First-principles data

| formula | system | functional | remark | result |
|---|---|---|---|---|
| gaseous WCl5(C2H4) | name: pentachloro(ethylene)tungsten | binary-encounter-Bethe (BEB) theory on G0W0 levels//ωB97X-D3(BJ) | not checked against measurements | total ionisation cross section σ$_{ion}$ for 70 eV electrons 28.0 Å²; total ionisation cross section σ$_{ion}$ for 100 eV electrons 26.8 Å²; total ionisation cross section σ$_{ion}$ for 200 eV electrons 20.7 Å²; total ionisation cross section σ$_{ion}$ for 500 eV electrons 11.9 Å²; total ionisation cross section σ$_{ion}$ for 1000 eV electrons 7.14 Å² |
| gaseous NiH(dmamp) | name: (1-dimethylamino-2-methyl-2-propoxo)hydridonickel | binary-encounter-Bethe (BEB) theory on Hartree-Fock orbitals with an ωB97M-V threshold | not checked against measurements; its ionization threshold is unsure | total ionisation cross section σ$_{ion}$ for 70 eV electrons 20.6 Å²; total ionisation cross section σ$_{ion}$ for 100 eV electrons 20.7 Å²; total ionisation cross section σ$_{ion}$ for 200 eV electrons 17.4 Å²; total ionisation cross section σ$_{ion}$ for 500 eV electrons 10.8 Å²; total ionisation cross section σ$_{ion}$ for 1000 eV electrons 6.70 Å² |
| gaseous WHCl2 | name: dichlorohydridotungsten | binary-encounter-Bethe (BEB) theory on G0W0 levels//ωB97X-D3(BJ) | not checked against measurements | total ionisation cross section σ$_{ion}$ for 70 eV electrons 12.9 Å²; total ionisation cross section σ$_{ion}$ for 100 eV electrons 12.3 Å²; total ionisation cross section σ$_{ion}$ for 200 eV electrons 9.49 Å²; total ionisation cross section σ$_{ion}$ for 500 eV electrons 5.45 Å²; total ionisation cross section σ$_{ion}$ for 1000 eV electrons 3.27 Å² |
| gaseous ZnH(SH) | name: hydrido(sulfanyl)zinc | binary-encounter-Bethe (BEB) theory on G0W0 levels//ωB97X-D3(BJ) | not checked against measurements | total ionisation cross section σ$_{ion}$ for 70 eV electrons 7.74 Å²; total ionisation cross section σ$_{ion}$ for 100 eV electrons 7.47 Å²; total ionisation cross section σ$_{ion}$ for 200 eV electrons 6.08 Å²; total ionisation cross section σ$_{ion}$ for 500 eV electrons 3.83 Å²; total ionisation cross section σ$_{ion}$ for 1000 eV electrons 2.44 Å² |
| gaseous SeMe(CF3) | name: methyl(trifluoromethyl)selenium | binary-encounter-Bethe (BEB) theory on G0W0 levels//ωB97X-D3(BJ) | not checked against measurements | total ionisation cross section σ$_{ion}$ for 70 eV electrons 11.5 Å²; total ionisation cross section σ$_{ion}$ for 100 eV electrons 11.6 Å²; total ionisation cross section σ$_{ion}$ for 200 eV electrons 9.84 Å²; total ionisation cross section σ$_{ion}$ for 500 eV electrons 6.11 Å²; total ionisation cross section σ$_{ion}$ for 1000 eV electrons 3.80 Å² |
| gaseous SeH | name: selenium monohydride | binary-encounter-Bethe (BEB) theory on G0W0 levels//ωB97X-D3(BJ) | not checked against measurements | total ionisation cross section σ$_{ion}$ for 70 eV electrons 4.85 Å²; total ionisation cross section σ$_{ion}$ for 100 eV electrons 4.44 Å²; total ionisation cross section σ$_{ion}$ for 200 eV electrons 3.23 Å²; total ionisation cross section σ$_{ion}$ for 500 eV electrons 1.77 Å²; total ionisation cross section σ$_{ion}$ for 1000 eV electrons 1.04 Å² |
| gaseous MgCp(vinyl) | name: (cyclopentadienyl)(vinyl)magnesium | binary-encounter-Bethe (BEB) theory on Hartree-Fock orbitals with an ωB97M-V threshold | not checked against measurements | total ionisation cross section σ$_{ion}$ for 70 eV electrons 18.4 Å²; total ionisation cross section σ$_{ion}$ for 100 eV electrons 17.7 Å²; total ionisation cross section σ$_{ion}$ for 200 eV electrons 13.7 Å²; total ionisation cross section σ$_{ion}$ for 500 eV electrons 7.90 Å²; total ionisation cross section σ$_{ion}$ for 1000 eV electrons 4.76 Å² |
| gaseous SiFI | name: fluoroiodosilylene | binary-encounter-Bethe (BEB) theory on G0W0 levels//ωB97X-D3(BJ) | not checked against measurements | total ionisation cross section σ$_{ion}$ for 70 eV electrons 9.62 Å²; total ionisation cross section σ$_{ion}$ for 100 eV electrons 9.02 Å²; total ionisation cross section σ$_{ion}$ for 200 eV electrons 6.86 Å²; total ionisation cross section σ$_{ion}$ for 500 eV electrons 3.92 Å²; total ionisation cross section σ$_{ion}$ for 1000 eV electrons 2.36 Å² |
| gaseous Al2Me6 | name: trimethylaluminium dimer | binary-encounter-Bethe (BEB) theory on G0W0 levels//ωB97X-D3(BJ) | not checked against measurements | total ionisation cross section σ$_{ion}$ for 70 eV electrons 26.0 Å²; total ionisation cross section σ$_{ion}$ for 100 eV electrons 24.7 Å²; total ionisation cross section σ$_{ion}$ for 200 eV electrons 18.9 Å²; total ionisation cross section σ$_{ion}$ for 500 eV electrons 10.8 Å²; total ionisation cross section σ$_{ion}$ for 1000 eV electrons 6.46 Å² |
| gaseous TiI2 | name: titanium diiodide | binary-encounter-Bethe (BEB) theory on Hartree-Fock orbitals with an ωB97M-V threshold | not checked against measurements | total ionisation cross section σ$_{ion}$ for 70 eV electrons 13.9 Å² |
| gaseous CuCl(NCMe) | name: (acetonitrile)chlorocopper | binary-encounter-Bethe (BEB) theory on G0W0 levels//ωB97X-D3(BJ) | not checked against measurements | total ionisation cross section σ$_{ion}$ for 70 eV electrons 13.0 Å²; total ionisation cross section σ$_{ion}$ for 100 eV electrons 13.3 Å²; total ionisation cross section σ$_{ion}$ for 200 eV electrons 11.6 Å²; total ionisation cross section σ$_{ion}$ for 500 eV electrons 7.58 Å²; total ionisation cross section σ$_{ion}$ for 1000 eV electrons 4.83 Å² |
| gaseous AlCl2(NiPr2) | name: dichloro(diisopropylamido)aluminium | binary-encounter-Bethe (BEB) theory on G0W0 levels//ωB97X-D3(BJ) | not checked against measurements | total ionisation cross section σ$_{ion}$ for 70 eV electrons 29.1 Å²; total ionisation cross section σ$_{ion}$ for 100 eV electrons 28.0 Å²; total ionisation cross section σ$_{ion}$ for 200 eV electrons 21.9 Å²; total ionisation cross section σ$_{ion}$ for 500 eV electrons 12.6 Å²; total ionisation cross section σ$_{ion}$ for 1000 eV electrons 7.59 Å² |
| gaseous SnH3(NHMe) | name: trihydrido(methylamido)tin | binary-encounter-Bethe (BEB) theory on G0W0 levels//ωB97X-D3(BJ) | not checked against measurements | total ionisation cross section σ$_{ion}$ for 70 eV electrons 11.0 Å²; total ionisation cross section σ$_{ion}$ for 100 eV electrons 10.5 Å²; total ionisation cross section σ$_{ion}$ for 200 eV electrons 8.00 Å²; total ionisation cross section σ$_{ion}$ for 500 eV electrons 4.56 Å²; total ionisation cross section σ$_{ion}$ for 1000 eV electrons 2.73 Å² |
| gaseous SnMe3(OMe) | name: methoxotrimethyltin | binary-encounter-Bethe (BEB) theory on G0W0 levels//ωB97X-D3(BJ) | not checked against measurements | total ionisation cross section σ$_{ion}$ for 70 eV electrons 18.7 Å²; total ionisation cross section σ$_{ion}$ for 100 eV electrons 18.1 Å²; total ionisation cross section σ$_{ion}$ for 200 eV electrons 14.2 Å²; total ionisation cross section σ$_{ion}$ for 500 eV electrons 8.21 Å²; total ionisation cross section σ$_{ion}$ for 1000 eV electrons 4.95 Å² |
| gaseous Ti(NMe2)3(OSiH3) | name: tris(dimethylamido)(siloxo)titanium | binary-encounter-Bethe (BEB) theory on G0W0 levels//ωB97X-D3(BJ) | not checked against measurements | total ionisation cross section σ$_{ion}$ for 70 eV electrons 36.4 Å²; total ionisation cross section σ$_{ion}$ for 100 eV electrons 35.4 Å²; total ionisation cross section σ$_{ion}$ for 200 eV electrons 28.1 Å²; total ionisation cross section σ$_{ion}$ for 500 eV electrons 16.5 Å²; total ionisation cross section σ$_{ion}$ for 1000 eV electrons 9.99 Å² |
| gaseous LaCp2Br | name: bromobis(cyclopentadienyl)lanthanum | binary-encounter-Bethe (BEB) theory on Hartree-Fock orbitals with an ωB97M-V threshold | not checked against measurements | total ionisation cross section σ$_{ion}$ for 70 eV electrons 30.2 Å²; total ionisation cross section σ$_{ion}$ for 100 eV electrons 29.1 Å²; total ionisation cross section σ$_{ion}$ for 200 eV electrons 22.7 Å²; total ionisation cross section σ$_{ion}$ for 500 eV electrons 13.1 Å²; total ionisation cross section σ$_{ion}$ for 1000 eV electrons 7.91 Å² |